DFT results

AM05 predicts that SnBi2Te4 (I-4m2) has a formation energy of -0.14 eV per atom. Experimentally, SnBi2Te4 (R-3m) has a formation enthalpy of -170.5 kJ/mol (298 K, EMF). PET-OMat-S (machine-learned potential) gives Cd3Ag2 (P4/mmm) a formation energy of -0.04 eV per atom. PBE predicts that AgLi₃Se₂ (R-3m) has a formation energy of -0.74 eV per atom. PET-OMat-S (machine-learned potential) predicts that InS (Fm-3m) has a formation energy of -0.41 eV per atom. In the lab, InS (Pnnm) shows a formation enthalpy of -138.1 kJ/mol (298.15 K). r2SCAN predicts that NaBaTiNbO6 (F-43m) has a formation energy of -3.10 eV per atom. PBE gives PbSn4Se5 (I4/mmm) a formation energy of -0.46 eV per atom. PBEsol gives Co8GeSi7 (R3) a formation energy of -0.67 eV per atom. LDA gives ZrGeO₄ (P-4m2) a formation energy of -2.69 eV per atom. PBE+D3(BJ) gives ordered Sn₀.₈Ge₀.₂SSe (P3m1) a formation energy of -0.40 eV per atom. PBE+U gives V3CoP4O16 (Pm) a formation energy of -2.55 eV per atom. PET-MAD-S 1.6 (machine-learned potential) predicts that In4PAs2Sb (P3m1) has a formation energy of -0.31 eV per atom. MACE-MPA-0 (machine-learned potential) gives Nd₂ZnTiO₆ (P4/mmm) a formation energy of -2.88 eV per atom. SCAN gives PtMoSe3Te (P3m1) (remark: doubtful: it includes the strain energy of another functional's geometry) a formation energy of -0.30 eV per atom. PBE+U predicts that Rb₂AgCrF₆ (Fm-3m) has a formation energy of -2.75 eV per atom. LDA predicts that ordered Ge₀.₉Si₀.₁ (R3m) has a formation energy of 0.01 eV per atom. r2SCAN gives ordered Mg₀.₅Zn₀.₅GeO₃ (R3) (remark: doubtful: it includes the strain energy of another functional's geometry) a formation energy of -2.09 eV per atom. WC predicts that ZrMo2N3 (Immm) has a formation energy of -1.06 eV per atom. PBE gives CuZnS₂ (Pmc2₁) a formation energy of -0.43 eV per atom. PBE gives HfSi5C5Sn (P3m1) (remark: doubtful: it includes the strain energy of another functional's geometry) a formation energy of 0.19 eV per atom. r2SCAN predicts that C15 TiCo2 (Fd-3m) (remark: doubtful: it includes the strain energy of another functional's geometry) has a formation energy of -0.25 eV per atom. LDA predicts that ZnAl₂O₄ spinel (Fd-3m) (remark: doubtful: it includes the strain energy of another functional's geometry) has a formation energy of -2.96 eV per atom. Measurements on it find a formation enthalpy of -2071.1 kJ/mol (cubic, 298 K). r2SCAN predicts that IrCu3 (Fm-3m) has a formation energy of 0.17 eV per atom. PBE+U predicts that Na₂NiF₅ (C2/m) has a formation energy of -2.47 eV per atom. rev-vdW-DF2 predicts that SnHf₂CGe₂ (P3m1) has a formation energy of 0.18 eV per atom. r2SCAN gives ordered InP₀.₂As₀.₈ (R3m) a formation energy of -0.38 eV per atom. PET-OMAD-S (machine-learned potential) predicts that ordered Sn₀.₁₂₅Ge₀.₈₇₅ (P-43m) has a formation energy of 0.03 eV per atom. PBEsol predicts that NaLiZrMoO6 (R3) has a formation energy of -2.49 eV per atom. PBEsol gives TaZrC (P3m1) a formation energy of -0.59 eV per atom. PET-OMat-S (machine-learned potential) predicts that MoMnP₂ (P-3m1) has a formation energy of -0.56 eV per atom. revPBE gives WP (P-6m2) a formation energy of -0.38 eV per atom. PBEsol predicts that Cr2S3 (R-3) (remark: doubtful: it includes the strain energy of another functional's geometry) has a formation energy of -0.73 eV per atom. Measurements on Cr2S3 (phase not stated) find a formation enthalpy of -110 kcal/mol (298 K). LDA predicts that Nb4AsP3 (Pmm2) (remark: doubtful: it includes the strain energy of another functional's geometry) has a formation energy of -1.02 eV per atom.